Computed values

Within r2SCAN+rVV10, the reaction GaCl(g) → GaCl* (adsorption of a growth species) on clean AlAs(001)-c(4×4)β (1.28 nm² cell) (remark: a bond of the slab itself opens) is found to have a shortest bond from the adsorbed Ga to the surface's As of 2.56 Å, a Hirshfeld charge of the adsorbed Ga atom of 0.19 e and a Hirshfeld charge of the adsorbed Cl atom of -0.23 e.